Computed values

With r²SCAN with HSE06 band edges, we obtain for Ta at an interstitial site (Ta_i) in Ga7AlAs8 (F-43m, No. 216) (an ordered alloy) (remark: a lower state may be missing) a zero phonon line (hole capture at charge +1) of 0.77 eV, a relaxation energy (hole capture at charge +1) of 0.13 eV and an emission width at 300 K (hole capture at charge +1) of 0.20 eV.
Calculations on a Mn-on-Hf substitution (Mn_Hf) in HZO (HfZrO4) (P-1, No. 2) (an ordered alloy) with r²SCAN with HSE06 band edges (remark: this method missed its lab check on levels) yield a zero phonon line (hole capture at charge -2) of 3.01 eV, a relaxation energy (hole capture at charge -2) of 1.18 eV, a mean phonon energy (hole capture at charge -2) of 58 meV, a lower bound on the Huang Rhys factor (hole capture at charge -2) of 20.3, a classical barrier to nonradiative capture (hole capture at charge -2) of 0.72 eV and an emission width at 300 K (hole capture at charge -2) of 0.68 eV.